Calculated properties

WGeSi (Cm) was studied in r²SCAN, where its shortest distance from Si to its first shell of neighbours equals 2.591 Å and its longest distance from Si to its first shell of neighbours equals 2.728 Å.

monoclinic Ge15Si (No. 6) was studied in GGA-PBEsol, where its shortest distance from Si to its first shell of neighbours equals 2.417 Å and its longest distance from Si to its first shell of neighbours equals 2.432 Å.

monoclinic Ni3PdSi4 (No. 6) was studied in GGA-PBEsol, where its shortest distance from Si to its first shell of neighbours equals 2.235 Å and its longest distance from Si to its first shell of neighbours equals 2.754 Å.

Within GGA-PBE, monoclinic GeSi5N8 (No. 6) is found to have a shortest distance from Si to its first shell of neighbours of 1.725 Å and a longest distance from Si to its first shell of neighbours of 1.767 Å.

monoclinic Zr2Ti2Si3Ge (No. 6) was studied in GGA-PBE, where its shortest distance from Si to its first shell of neighbours equals 2.430 Å and its longest distance from Si to its first shell of neighbours equals 2.953 Å.

Within GGA-PBE, monoclinic CoIr2NiSi4 (No. 6) is found to have a shortest distance from Si to its first shell of neighbours of 2.315 Å and a longest distance from Si to its first shell of neighbours of 2.755 Å.

GeSi2N4 (Pm) was studied in GGA-PBEsol, where its shortest distance from Si to its first shell of neighbours equals 1.727 Å and its longest distance from Si to its first shell of neighbours equals 1.769 Å.

monoclinic GeSi2O6 (No. 5) was studied in GGA-PBEsol, where its shortest distance from Si to its first shell of neighbours equals 1.632 Å and its longest distance from Si to its first shell of neighbours equals 1.642 Å.

SnSiO4 (P21) was studied in GGA-PBEsol, where its shortest distance from Si to its first shell of neighbours equals 1.614 Å and its longest distance from Si to its first shell of neighbours equals 1.642 Å.

Within GGA-PBE, monoclinic ZrTi3Si4 (No. 6) is found to have a shortest distance from Si to its first shell of neighbours of 2.415 Å and a longest distance from Si to its first shell of neighbours of 2.873 Å.

Within r²SCAN, monoclinic SnSiGe2 (No. 8) is found to have a shortest distance from Si to its first shell of neighbours of 2.390 Å and a longest distance from Si to its first shell of neighbours of 2.455 Å.

Within r²SCAN, monoclinic Hf2Ti5IrSi8 (No. 6) is found to have a shortest distance from Si to its first shell of neighbours of 2.379 Å and a longest distance from Si to its first shell of neighbours of 3.051 Å.